r2SCAN+rVV10 run on Mg3BiSb (space group P3m1) finished: static relative permittivity = 27.1
HSEsol run on Sr2OTe (space group P4/nmm) finished: static relative permittivity = 11.6
HSE run on Li7NbO6 (space group R3) finished: static relative permittivity = 14.2
r²SCAN run on CaTm2O4 (space group Pnma) finished: static relative permittivity = 25.5
r2SCANh run on cubic antiperovskite Ca3BiN finished: static relative permittivity = 22.6
r2SCANh run on Mg2Ge3O8 (space group C2/m) finished: static relative permittivity = 9.1
HSE run on kesterite-type CZGS finished: static relative permittivity = 8.7
HSE run on BaTiOF4 (space group Pbcm) finished: static relative permittivity = 17.9
r2SCANh run on Sr2YNbO6 (space group P21/c) finished: static relative permittivity = 29.6 [experimental value: static permittivity = 32 (ceramic, microwave frequency)]
HSE run on M'-type yttrium orthotantalate finished: static relative permittivity = 16.2
r²SCAN run on GaAlN2 (space group P3m1) finished: static relative permittivity = 9.0
r2SCAN+rVV10 run on zincblende calcium monoselenide finished: static relative permittivity = 5.9 [experimental value: CaSe (Fm-3m): static permittivity = 7.8]
r2SCAN+D4 run on hexagonal GaTe (space group P63/mmc) finished: static relative permittivity = 9.9 [experimental value: GaTe (monoclinic, C2/m): static permittivity = 9.66 (in the basal plane)]
r2SCAN+U, with HSE06's ε∞ run on GdTiSbO6 (space group P312) finished: static relative permittivity = 19.8
r²SCAN run on Ba4Ta2O9 (space group P-3c1) finished: static relative permittivity = 20.3
r2SCAN, with HSE06's ε∞ run on defect chalcopyrite manganese selenogallate finished: static relative permittivity = 9.0